DFT results

Ti2Te5Se (#6) | SevenNet-l3i5 (machine-learned potential) (remark: doubtful: it includes the strain energy of another functional's geometry) | mixing energy relative to TiSe3 and TiTe3 in the P21/m structure: 3.611 meV atom⁻¹